{"formula": "NiGeO3", "sg": "R3c", "case": "at the lattice parameters of NiSnO3", "xc": "HSE06", "net spin moment [μB per atom]": 0.40}